Crystal	Case	Method	Remark	Stable defect charge at E_F − E_V = 0, with E_V that of InP [e]	Stable charge state for the Fermi level at the InP conduction band minimum [e]
near-interface In vacancy at Al2O3 on In-terminated InP(001)	9.4 Å into the InP from interface 2, the lower cation-terminated (001) face of InP against Al2O3, at a site bonded to 4 P	TASK	one site in one model; shallow levels aren't counted; the defect moves or rebonds away from this site	1	-3